Calculated properties

Mg7S5SeTe [#160] by DFT-r2SCAN => volumetric mass density 2.603 g/cc, ⟨d_NN⟩ 2.477 angstrom, lattice parameter along the a axis 4.117 angstrom, c lattice constant 70.02 angstrom, average distance from the Mg site to its 4 nearest neighbors 2.519 angstrom
In6PSb5 [#47] by DFT-r2SCAN => volumetric mass density 7.091 g/cc, ⟨d_NN⟩ 3.142 angstrom, lattice parameter along the a axis 3.594 angstrom, b 7.847 angstrom, c lattice constant 11.03 angstrom, average distance from the P site to its 10 nearest neighbors 3.075 angstrom
Gd2Ag2In [P4/mbm] by DFT-PBEsol => volumetric mass density 9.075 g/cc, ⟨d_NN⟩ 2.901 angstrom, lattice parameter along the a axis 7.782 angstrom, c lattice constant 3.898 angstrom, average distance from the Ag site to its 9 nearest neighbors 3.005 angstrom
intermetallic CuAu5 [#12] by DFT-r2SCAN => volumetric mass density 17.42 g/cc, ⟨d_NN⟩ 2.743 angstrom, lattice parameter along the a axis 9.650 angstrom, b 2.928 angstrom, c lattice constant 7.706 angstrom, angle β between the conventional lattice vectors a and c 113.4 degrees
AgC4As3 [#46] by r2SCAN+D3(BJ) => volumetric mass density 4.579 g/cc, ⟨d_NN⟩ 1.704 angstrom, lattice parameter along the a axis 7.228 angstrom, b 9.570 angstrom, c lattice constant 7.983 angstrom, average As-site bond length (first coordination sphere) 1.888 angstrom
Na3AsS4 (sodium tetrathioarsenate) [#31] by DFT-r2SCAN => volumetric mass density 2.101 g/cc, ⟨d_NN⟩ 2.368 angstrom, lattice parameter along the a axis 8.596 angstrom, b 7.377 angstrom, c lattice constant 6.784 angstrom, average distance from the Na site to its 4 nearest neighbors 2.768 angstrom
Na3BrI2 [#44] by DFT-PBEsol => volumetric mass density 2.734 g/cc, ⟨d_NN⟩ 2.908 angstrom, lattice parameter along the a axis 4.871 angstrom, b 14.69 angstrom, c lattice constant 6.834 angstrom, average distance from the Na site to its 4 nearest neighbors 2.984 angstrom
intermetallic Au3Cu [#44] by DFT-r2SCAN => volumetric mass density 16.76 g/cc, ⟨d_NN⟩ 2.686 angstrom, lattice parameter along the a axis 2.859 angstrom, b 9.412 angstrom, c lattice constant 4.819 angstrom, minimum distance from Au to any other atom 2.665 angstrom
SbFeO3 [Pnma] by DFT-r2SCAN (remark: not the ground state) => volumetric mass density 6.368 g/cc, ⟨d_NN⟩ 2.044 angstrom, lattice parameter along the a axis 5.785 angstrom, b 7.658 angstrom, c lattice constant 5.312 angstrom, average distance from the Fe site to its 6 nearest neighbors 2.081 angstrom
rubidium bismuth sulfide (RbBiS2) [#166] by DFT-PBEsol => volumetric mass density 5.312 g/cc, ⟨d_NN⟩ 2.950 angstrom, lattice parameter along the a axis 4.120 angstrom, c lattice constant 22.88 angstrom, average distance from the Bi site to its 6 nearest neighbors 2.840 angstrom
LaRu12B6 [R-3m] by DFT-PBEsol => volumetric mass density 10.07 g/cc, ⟨d_NN⟩ 2.238 angstrom, lattice parameter along the a axis 10.01 angstrom, c lattice constant 8.078 angstrom, average Ru-site bond length (first coordination sphere) 2.224 angstrom
Ti2CrRu [Fm-3m] by DFT-r2SCAN => volumetric mass density 7.056 g/cc, ⟨d_NN⟩ 2.669 angstrom, lattice parameter along the a axis 6.164 angstrom, average distance from the Ti site to its 8 nearest neighbors 2.669 angstrom